Computed values

compound & space group & case & theory & remark & result \\
\hline
platinum dialuminide & Fm$\bar{3}$m, cubic & Au incorporated on the Al sublattice & DFT-r2SCAN & not checked against measurements & Au impurity formation energy, referenced to bulk Au and bulk Al 1.45 eV \\
rhenium & P6$_3$/mmc, hexagonal & Be on a lattice site & PBEsol on r2SCAN geometries & not checked against measurements & solution energy of Be relative to bulk Be 0.82 eV \\
CoSi2 & Fm-3m & Bi on Si's site, rich limits set by the pure elements or spontaneous vacancies, ignoring other compounds & DFT-r2SCAN & not checked against measurements & Bi impurity formation energy in the Co-rich limit, referenced to bulk Bi 2.85 eV; Bi impurity formation energy in the Si-rich limit, referenced to bulk Bi 3.46 eV \\
interstitial Cr impurity in hydrogenated silicon nitride dielectric (amorphous SiN:H, [H] = 20 at.%) & - & in charge state +1, E$_F$ = (E$_{VBM}$ + E$_{CBM}$)/2, averaged over the most favourable site per cell & r2SCAN+rVV10 on r2SCAN geometries & not checked against measurements; the glass is a bond-switching model; the guest binds to a flaw of the glass in some cells & solution energy referenced to bulk Cr 1.23 eV; incorporation energy relative to an isolated Cr atom -2.52 eV \\
molybdenum mononitride & Pnma, orthorhombic & Rh incorporated on the Mo sublattice, chemical potentials bounded by the elemental phases or spontaneous vacancy formation, competing compounds not considered & RPBE on r2SCAN geometries & not checked against measurements; the perfect host can distort, which makes this less sure & Rh impurity formation energy in the Mo-rich limit, referenced to bulk Rh 2.24 eV; Rh impurity formation energy in the N-rich limit, referenced to bulk Rh 1.81 eV \\
molybdenum monocarbide & P$\bar{6}$m2, hexagonal & In interstitial & RPBE on r2SCAN geometries & not checked against measurements; it pushes an atom of C off its site & solution energy of In relative to bulk In 11.97 eV \\
Mo$_3$Al & Pm$\bar{3}$n, cubic & carbon trapped by the aluminum vacancy, C coordinated by 6 Mo, vacancy formation energy included, referenced to diamond and elemental Al & PBEsol on rescaled r2SCAN geometries & not checked against measurements & solution energy E$_{sol}$ excluding zero-point energy 4.25 eV \\
an extra Sn atom in organosilicate glass (SiCOH) with one methyl group to three Si & - & charge 0, mean over cells' lowest sites & r2SCAN+rVV10 on r2SCAN geometries & not checked against measurements; the glass is a bond-switching model & solution energy referenced to bulk Sn 2.17 eV; incorporation energy relative to an isolated Sn atom -1.22 eV \\
OsAl & Pm$\bar{3}$m, cubic & Pt incorporated on the Os sublattice & optB86b-vdW on r2SCAN geometries & not checked against measurements & Pt impurity formation energy, referenced to bulk Pt and bulk Os -1.59 eV \\
tantalum mononitride & P$\bar{6}$2m, hexagonal & Zr incorporated on the Ta sublattice, most stable of the symmetry-inequivalent sites, chemical-potential limits from the pure elements or the onset of spontaneous vacancies, other compounds neglected & RPBE on r2SCAN geometries & not checked against measurements; may not be converged with the cell's size & Zr impurity formation energy in the Ta-rich limit, referenced to bulk Zr -1.40 eV; Zr impurity formation energy in the N-rich limit, referenced to bulk Zr -3.37 eV \\
zirconium mononitride & Fm$\bar{3}$m, cubic & Cr incorporated on the Zr sublattice & PBEsol on r2SCAN geometries & not checked against measurements & Cr impurity formation energy, referenced to bulk Cr and bulk Zr 3.63 eV \\
dinickel silicide & Pnma, orthorhombic & Re incorporated on the Ni sublattice, most stable of the symmetry-inequivalent sites, chemical-potential limits from the pure elements or the onset of spontaneous vacancies, other compounds neglected & RPBE on r2SCAN geometries & not checked against measurements & Re impurity formation energy in the Ni-rich limit, referenced to bulk Re 0.95 eV; Re impurity formation energy in the Si-rich limit, referenced to bulk Re 0.18 eV \\